Computed values

| Crystal | Symmetry | Method | Formation energy [eV/atom] |
|---|---|---|---|
| HfZnAl2 | P4/mmm, No. 123 | PBEsol | -0.4 |